DFT results

## Ir(CH2CHCH2)2* → Ir(CH2CHCH2)* + CH2CHCH2* step on the Si-terminated IrSi(011) surface, indexed with b < a < c
rev-vdW-DF2 results
remark: this method missed its lab check; the barrier may be too low, as DFT didn't follow the whole path
reaction barrier measured from the adsorbed reactant: 0.44 eV

## the reaction CH3CH2CH2CH3* → CH3CH2CH2CH2* + H* on Si-terminated ZrSi2(021) (axes c < a < b)
rev-vdW-DF2 results
remark: this method missed its lab check; the barrier may be too low, as DFT didn't follow the whole path
reaction barrier measured from the adsorbed reactant: 1.29 eV
apparent activation barrier, referenced to the gas-phase reactant: 0.93 eV

## RuH(PF2)(PF3)2(a) → RuH(PF2)(PF3)(a) + PF3(a) on the ruthenium (0001) surface
r2SCAN+rVV10//rev-vdW-DF2 results
remark: the same calculation in rev-vdW-DF2 missed its lab check; an earlier saddle may be higher
reaction barrier measured from the adsorbed reactant: 0.54 eV

## the reaction AlH(N(CH3)3)* → Al(N(CH3)3)* + H* on Rh(111)
optB88-vdW//rev-vdW-DF2 results
remark: the same calculation in rev-vdW-DF2 missed its lab check
reaction barrier measured from the adsorbed reactant: 0.06 eV

## reaction CCHC* → CHC* + C* on Si-terminated HfSi(210) (axes b < c < a)
rev-vdW-DF2 results
remark: this method missed its lab check
reaction barrier measured from the adsorbed reactant: 2.01 eV

## reaction Al(N(CH3)2)(CH3)* → Al(N(CH3)2)* + CH3* on Mo(321)
optB88-vdW//rev-vdW-DF2 results
remark: the same calculation in rev-vdW-DF2 missed its lab check
reaction barrier measured from the adsorbed reactant: 0.18 eV

## SiI3N(CH3)2(ads) → N(CH3)2(ads) + SiI3(ads) on NbSi2(10-12) with Si termination
optB88-vdW//rev-vdW-DF2 results
remark: the same calculation in rev-vdW-DF2 missed its lab check; only an estimate, as no saddle converged; further bonds break past the saddle
reaction barrier measured from the adsorbed reactant: 0.05 eV
apparent activation barrier, referenced to the gas-phase reactant: -1.05 eV

## H2(a) → 2 H(a) step on a RuAl(100) slab with Al termination
rev-vdW-DF2 results
remark: this method missed its lab check
reaction barrier measured from the adsorbed reactant: 0.86 eV
apparent activation barrier, referenced to the gas-phase reactant: 0.81 eV